Simulation summary

Crystal  Case  Functional  Remark  Result
ferroelectric orthorhombic HfO2  Al_Hf-Ti_Hf pair, energetically preferred configuration in each charge state  DFT-HSE06  the pair may not be bound; the supercell may bias an open shell's anisotropy; not checked against measurements  lowest principal elastic dipole moment at charge -2 and EF = Ev (positive sign: defect expands the lattice) -7.1 eV; elastic dipole tensor, middle principal component, q = -2, EF at VBM, positive if the defect expands the lattice -0.7 eV; P1 in the -2 charge state for EF = Ev (elastic dipole principal values ordered P1 ≥ P2 ≥ P3, positive for dilatation of the crystal) 7.0 eV
SrTiO3 with an amorphous structure  reaction Ti-O + HCl → Ti-Cl + H-O of one molecule with one Ti-O bond, on average for 3 bonds taken as representative  r2SCAN on r2SCAN+rVV10 geometries  the same calculation in r2SCAN+rVV10 missed its lab check on reaction energies; a learned potential made the glass; the search is unsure in glasses with a metal; at some sites the attacked bond doesn't fully break; at some sites it includes a lasting rearrangement of the glass  reaction energy relative to the gas-phase molecule and the pristine glass (negative = exothermic) 0.40 eV
interstitial oxygen in amorphous indium gallium oxide (In:Ga = 3:1)  site hosting a peroxo group at defect charge 0, each O bound to two In (2.09, 2.23 Å for one and 2.20, 2.22 Å for the other), Fermi level at the bottom of the conduction band, with respect to 1/2 O2  DFT-r2SCAN  a learned potential made the glass; not checked against measurements, and a related check on crystals missed; one site in one model  E_f (q = -2) -0.11 eV
rutile TiO2 with 4 P for Ti and 1 Ti vacancy in 16 formula units  lowest arrangement found, stress-free, space group P1, the ideal rutile cell's axes a ≤ b  PBEsol on r2SCAN+rVV10 geometries  not checked against measurements; the rutile cell can't hold a distortion that may lower it  ⟨Z*aa⟩ of O -2.28 e; site-averaged b-axis Born effective charge of oxygen -2.31 e; mean Born effective charge Z*cc of O -2.73 e